Computed values

According to r²SCAN, Ru2Pt (space group P-3m1) has a mean Ru Bader volume of 13.4 Å3 and a mean Pt Bader volume of 15.7 Å3.
According to r²SCAN, Ru₄Am₃BiO₁₄ (space group No. 166) has a mean Bi Bader volume of 16.6 Å3, a mean Am Bader volume of 16.6 Å3, a mean Ru Bader volume of 11.3 Å3 and a mean O Bader volume of 11.6 Å3.
At the r²SCAN level, Sn₃La₄Sr₂O₂ (space group No. 139) shows a mean Sr Bader volume of 22.7 Å3, a mean La Bader volume of 23.9 Å3, a mean Sn Bader volume of 52.4 Å3 and a mean O Bader volume of 16.2 Å3.
According to r²SCAN, CuMgSi₂As₄ (space group No. 82) has a mean Mg Bader volume of 7.1 Å3, a mean Cu Bader volume of 16.0 Å3, a mean Si Bader volume of 14.2 Å3 and a mean As Bader volume of 30.9 Å3.
At the r2SCAN+U+rVV10 level, FeVO4 (space group P-1) shows a mean Fe Bader volume of 7.5 Å3, a mean V Bader volume of 7.5 Å3 and a mean O Bader volume of 13.7 Å3.
At the r2SCAN+rVV10 level, (HCl)2(Br2) (space group P-1) shows a mean H Bader volume of 4.2 Å3, a mean Br Bader volume of 32.7 Å3 and a mean Cl Bader volume of 31.7 Å3.
At the r2SCAN+U+rVV10 level, CrNiCl₆ (space group No. 162) shows a mean Ni Bader volume of 9.3 Å3, a mean Cr Bader volume of 8.7 Å3 and a mean Cl Bader volume of 26.7 Å3.
At the r²SCAN level, RuRb₂CsF₆ (space group No. 59) shows a mean Cs Bader volume of 35.8 Å3, a mean Rb Bader volume of 25.7 Å3, a mean Ru Bader volume of 12.0 Å3 and a mean F Bader volume of 15.7 Å3.
According to r2SCAN+U, Sr2Fe(CO3)F5 (space group P21/c) has a mean Sr Bader volume of 16.7 Å3, a mean Fe Bader volume of 7.2 Å3, a mean C Bader volume of 3.2 Å3, a mean O Bader volume of 15.2 Å3 and a mean F Bader volume of 14.3 Å3.
According to r²SCAN, Y12Ge5S28 (space group P1) has a mean Y Bader volume of 14.6 Å3, a mean Ge Bader volume of 11.6 Å3 and a mean S Bader volume of 26.3 Å3.
At the r²SCAN level, SrBaGe (space group No. 62) shows a mean Ba Bader volume of 33.5 Å3, a mean Sr Bader volume of 23.1 Å3 and a mean Ge Bader volume of 52.9 Å3.
At the r²SCAN level, Ga₆Co₆Y (space group No. 71) shows a mean Y Bader volume of 14.2 Å3, a mean Co Bader volume of 12.7 Å3 and a mean Ga Bader volume of 14.7 Å3.